1. single Ru adatom on a bilayer of Cu adopting the in-plane lattice of Ru(0001): transition-state theory on RPBE (remark: not checked against measurements; the adatom is metastable, as it's lower once it enters or rearranges the surface; the added element's arrangement is assumed; the prefactor is assumed, and may be tenfold off; only a scale, as the barrier is under 3 kT) single-path hopping rate in the most favourable direction at 100 °C 5.5e+11 s⁻¹, single-path hopping rate in the most favourable direction at 250 °C 1.7e+12 s⁻¹, single-path hopping rate in the most favourable direction at 400 °C 3.2e+12 s⁻¹
2. a single Mo adatom on one layer of pseudomorphic Ir on Cu(111): transition-state theory on PBEsol (remark: not checked against measurements; the added element's arrangement is assumed; the prefactor is assumed, and may be tenfold off) single-path hopping rate in the most favourable direction at 25 °C 4100 s⁻¹, single-path hopping rate in the most favourable direction at 100 °C 360000 s⁻¹, single-path hopping rate in the most favourable direction at 250 °C 6.4e+07 s⁻¹, single-path hopping rate in the most favourable direction at 400 °C 1.2e+09 s⁻¹